Simulation summary

rev-vdW-DF2 run on Co(CO)₂(NO) adsorbed on silicon-terminated CoSi₂(111) after deposition of 16.1 at./nm² of silicon, surface cell area 1.12 nm² finished: shortest bond from adsorbate Co to surface Si = 2.27 Å, shortest bond from adsorbate O to surface Si = 1.84 Å, longest Co-C bond length within the adsorbate = 1.78 Å, C-O bond length within the adsorbate = 1.15 Å, Co-N bond length within the adsorbate = 1.63 Å, N-O bond length within the adsorbate = 1.27 Å